Calculated properties

At the ωB97M-V//ωB97X-D3(BJ) level, dissociative electron attachment to gas-phase BF3(NH3) giving BF2(NH3)⁻ (a weakly bound complex of fragments) + F (remark: not checked against measurements) shows a thermochemical threshold E_th(0 K) of 6.63 eV. According to r²SCAN-D4//ωB97X-D3(BJ), the gas-phase dissociative electron attachment e⁻ + TeH(NHMe) → TeH⁻ + NHMe (remark: not checked against measurements) has a thermochemical threshold E_th(0 K) of -0.30 eV. At the PBE0-D3(BJ)//ωB97X-D3(BJ) level, the gas-phase dissociative electron attachment e⁻ + InMe(NHtBu) → In(NHtBu) + CH3⁻ (remark: not checked against measurements) shows a thermochemical threshold E_th(0 K) of 0.87 eV. At the PBE0-D3(BJ)//ωB97X-D3(BJ) level, the gas-phase dissociative ionization e⁻ + CH2tBu → Me2C=CH2 + CH3⁺ + 2 e⁻ (parent molecule: neopentyl radical) (remark: not checked against measurements) shows a thermochemical threshold E_th(0 K) of 10.92 eV. At the B2GP-PLYP-D3(BJ)//ωB97X-D3(BJ) level, the gas-phase dissociative ionization e⁻ + B(vinyl)2 → B(vinyl) + C2H3⁺ + 2 e⁻ (remark: not checked against measurements; spin-contaminated) shows a thermochemical threshold E_th(0 K) of 12.65 eV. According to r²SCAN-D4//ωB97X-D3(BJ), the gas-phase dissociative ionization e⁻ + BMe(OtBu) → BMe + OtBu⁺ (rearranged) + 2 e⁻ (remark: not checked against measurements) has a thermochemical threshold E_th(0 K) of 10.89 eV. At the PBE0-D3(BJ)//ωB97X-D3(BJ) level, the gas-phase dissociative ionization e⁻ + SiCl2(NMe2)2 → SiCl2(NMe2)⁺ + NMe2 + 2 e⁻ (remark: not checked against measurements) shows a thermochemical threshold E_th(0 K) of 10.69 eV. According to ωB97M-V//ωB97X-D3(BJ), the gas-phase dissociative electron attachment e⁻ + Zr(MeCp)2Me(OMe) → Zr(MeCp)2Me⁻ + OCH3 (remark: not checked against measurements; a ground state's spin is unsure) has a thermochemical threshold E_th(0 K) of 4.14 eV. According to PBE0-D3(BJ)//ωB97X-D3(BJ), the gas-phase dissociative electron attachment e⁻ + SiMe2(nPr) → SiMe(nPr)⁻ + CH3 (remark: not checked against measurements) has a thermochemical threshold E_th(0 K) of 2.22 eV. At the PBE0-D3(BJ)//ωB97X-D3(BJ) level, the gas-phase dissociative ionization e⁻ + SiH3(OEt) → SiH3 + OEt⁺ (rearranged) + 2 e⁻ (remark: not checked against measurements) shows a thermochemical threshold E_th(0 K) of 10.79 eV. According to r²SCAN-D4//ωB97X-D3(BJ), the gas-phase ion-pair formation e⁻ + In(iPr)2 → In(iPr)⁺ + iPr⁻ + e⁻ (remark: not checked against measurements) has a thermochemical threshold E_th(0 K) of 7.60 eV. At the PBE0-D3(BJ)//ωB97X-D3(BJ) level, the process InH2(OH)(g) + e⁻ → InH(OH)(g) + H⁺(g) + 2e⁻ (remark: not checked against measurements) shows a thermochemical threshold E_th(0 K) of 16.44 eV.